DFT results

[r2SCAN+U] monoclinic In3MoO7 in No. 4: average Bader volume of In = 12.0 Å³, average Bader volume of Mo = 9.4 Å³, average Bader volume of O = 12.6 Å³
[r2SCAN] rhombohedral SrPt6Al12 in No. 166: real relative permittivity (n² − k²) at 633 nm = 8.1, ε″(633 nm) = 25
[r2SCAN+rVV10] monoclinic Tl2TaBr4Cl2 in No. 12: a-axis hole effective mass = 2.4 mₑ, hole eff. mass (b direction) = 3.6 mₑ, hole effective mass mh* normal to the (001) plane = 16 mₑ
[r2SCAN+U] tetragonal GaCrWO6 in No. 102: average Bader charge of Ga = 2.06 e, average Bader charge of Cr = 1.93 e, average Bader charge of W = 3.26 e, average Bader charge of O = -1.21 e